Relaxed structures from a DFT study of these cases:
- bulk wurtzite Al0.86Sc0.14N; ordered alloy with zigzag chains of the rarer cation, stress-free
- bulk NiAs-type WN; stress-free
- a shorted capacitor of wurtzite Al0.86Sc0.14N (0001) between N-ended WN(0001) electrodes; 8 cation planes thick, ordered alloy with zigzag chains of the rarer cation, NiAs-type WN strained to fit the film, abrupt single-domain model

They can include metastable forms, forms that only their symmetry keeps from distorting, and reference structures, such as a clean host or a free molecule. Many lattices were held, and may come from another functional. Learned potentials proposed many of the starting structures, and made any amorphous part.

A periodic stack of film and electrode (48 Al, 92 N, 8 Sc and 27 W atoms), relaxed in r2SCAN+rVV10 with its third lattice vector free:
175
Lattice="8.3742 0 0 -4.2013 7.2682 0 4.1302 0.6965 29.8093" pbc="T T T"
N 1.861 0.463 0.01
Al -0.621 3.382 0.046
Al 4.79 4.126 -0.003
Al 1.775 5.214 0.075
N 2.578 2.411 1.777
N 4.895 4.298 1.83
N -0.971 6.148 1.771
N 5.428 1.226 1.855
N -0.602 3.195 1.9
N 1.902 5.299 1.937
N 8.226 0.067 1.962
Sc 1.915 0.466 2.17
Al 1.252 3.589 2.386
Al 0.716 6.683 2.389
Al 7.171 1.515 2.496
Al 4.276 2.599 2.472
Al -1.7 4.606 2.479
Al 3.632 5.593 2.499
N 4.275 2.559 4.344
N 1.22 3.556 4.308
N 0.721 6.695 4.309
N 2.022 0.5 4.445
N 7.129 1.625 4.355
N -1.726 4.653 4.353
N 3.627 5.473 4.355
Al 5.407 1.164 4.93
Al 2.492 2.262 4.908
Al -0.549 3.265 4.925
Al 1.839 5.259 4.904
Al -1.048 6.343 4.913
Sc 4.225 7.378 4.876
Al 4.888 4.238 4.955
N 5.408 1.166 6.825
N 2.525 2.378 6.798
N -0.521 3.211 6.821
N 4.914 4.285 6.839
N 1.864 5.3 6.804
N -0.989 6.229 6.801
N 4.124 7.358 7.012
Sc 1.954 0.485 7.376
Al 7.176 1.54 7.419
Al 4.286 2.59 7.416
Al 1.251 3.614 7.403
Al 6.696 4.597 7.412
Al 3.629 5.574 7.418
Al 0.729 6.678 7.406
N 7.117 1.637 9.3
N 4.268 2.552 9.306
N 1.221 3.566 9.305
N 6.659 4.649 9.309
N 3.603 5.465 9.299
N 0.73 6.684 9.307
N 2.023 0.498 9.507
Sc 4.181 7.37 9.833
Al 5.403 1.172 9.902
Al 2.504 2.289 9.91
Al 7.818 3.263 9.905
Al 4.888 4.238 9.9
Al 1.843 5.257 9.909
Al -1.033 6.31 9.912
N 5.401 1.166 11.808
N 2.531 2.397 11.784
N 7.851 3.207 11.806
N 4.915 4.285 11.805
N 1.86 5.298 11.801
N -0.979 6.21 11.785
N 4.104 7.353 11.963
Sc 1.95 0.483 12.284
Al 7.173 1.537 12.396
Al 4.284 2.592 12.405
Al 1.249 3.611 12.4
Al 6.691 4.595 12.401
Al 3.628 5.571 12.391
Al 0.724 6.677 12.4
N 7.126 1.637 14.275
N 4.264 2.545 14.304
N 1.223 3.559 14.303
N 6.648 4.657 14.307
N 3.6 5.467 14.268
N 0.721 6.68 14.305
N 2.041 0.501 14.384
Sc 4.224 7.372 14.781
Al 5.418 1.165 14.868
Al 2.489 2.249 14.907
Al 7.815 3.269 14.872
Al 4.868 4.239 14.868
Al 1.845 5.258 14.882
Al -1.059 6.344 14.911
N 5.434 1.166 16.775
N 2.493 2.356 16.799
N 7.83 3.227 16.779
N 4.868 4.27 16.774
N 1.849 5.299 16.777
N -1.014 6.247 16.804
N 4.085 7.337 16.862
Al 7.214 1.533 17.339
Al 4.284 2.55 17.332
Al 6.636 4.598 17.337
Al 1.204 3.653 17.4
Al 3.599 5.554 17.391
Al 0.76 6.697 17.389
Sc 10.245 0.472 17.628
N 7.415 2.038 19.242
N 4.6 2.15 19.238
N 0.476 4.48 19.212
N 6.1 4.54 19.243
N 3.272 4.57 19.21
N 1.796 6.942 19.209
N 1.812 2.079 19.297
N 4.679 6.929 19.318
N -0.952 6.989 19.304
W 3.239 1.314 20.531
W 6.011 1.289 20.484
W 8.817 1.274 20.538
W 1.858 3.716 20.492
W 4.651 3.741 20.488
W 7.446 3.692 20.49
W 0.442 6.128 20.49
W 3.235 6.147 20.494
W 6.054 6.136 20.543
N 4.639 2.117 21.904
N 7.417 2.092 21.905
N 10.218 2.11 21.931
N 3.245 4.535 21.895
N 6.051 4.512 21.912
N 8.837 4.51 21.895
N 1.828 6.941 21.895
N 4.632 6.938 21.944
N 7.439 6.952 21.937
W 3.243 1.299 23.407
W 6.031 1.289 23.392
W 8.818 1.297 23.415
W 1.842 3.718 23.42
W 4.628 3.713 23.407
W 7.429 3.712 23.409
W 0.45 6.13 23.405
W 3.227 6.13 23.405
W 6.029 6.133 23.419
N 3.218 2.905 24.939
N 6.013 2.915 24.905
N 8.801 2.918 24.94
N 1.85 5.312 24.928
N 4.63 5.307 24.891
N 7.422 5.344 24.926
N 0.438 7.747 24.879
N 3.226 7.751 24.895
N 5.996 7.751 24.884
W 6.032 1.29 26.288
W 8.8 1.286 26.333
W 11.593 1.274 26.283
W 4.631 3.699 26.349
W 7.397 3.738 26.328
W 3.254 6.128 26.297
W 6.008 6.15 26.319
W 0.462 6.156 26.305
W 10.195 3.708 26.365
N 4.642 5.317 27.532
N 3.207 7.722 27.545
N 0.446 7.754 27.486
N 5.997 7.753 27.521
N 6.043 2.895 27.555
N 1.935 5.324 27.649
N 7.451 5.474 27.648
N 3.141 2.795 27.663
N 8.723 2.959 27.654
N 7.578 5.836 29.022
N 11.321 2.504 29.06
N 8.458 3.089 29.073
N 2.202 5.385 29.077
Sc 4.112 0.711 29.568
Al 6.494 2.89 29.584
N 5.271 4.262 29.644
Al 3.042 7.139 29.572
N 4.891 7.377 29.595
Al 9.627 1.826 29.799
